- amorphous SiO2 surface with 4.1 OH groups per nm², band of the antisymmetric C-H stretch of CH3 bonded to N (the lower in wavenumber of 2 such; 4 modes per cell) at the reacting site before the step O-H* + O-Hf(C5H5)(NMe2)2* → (O)2Hf(C5H5)(NMe2)* + HNMe2 (earlier: HfCp(NMe2)3 binds at O-H and loses NMe2 as HNMe2), 1.5 nm² cell: rev-vdW-DF2 (remark: one small patch, and a learned potential made the glass) mean length of the stretching bonds 1.108 Å
- (110)-oriented silicon with hydrogen surface termination outside the reaction site, band of the Si-H stretch of SiH bonded to three Si (2 modes per cell) at the reacting site after the step SbH3(g) → SbH2* + H* (at two bonded surface atoms (bare Si and bare Si)), 1.3 nm² cell: r2SCAN+rVV10 (remark: the product may have lower forms) mean length of the stretching bonds 1.495 Å, Cartesian force constant between the bond's two atoms (along the bond) 15.7 eV/Å²